First-principles data

compound; symmetry; system; functional; lattice constant a [Å]; lattice constant b [Å]; lattice constant c [Å]; density [g/cm³]; mean distance to the nearest neighbour [Å]; shortest distance from Al to its first shell of neighbours [Å]
Al2TaNbO8; Cm; +1.5% biaxial strain in the (001) plane; GGA-PBE; 12.44; 3.858; 6.475; 5.119; 1.887; 1.825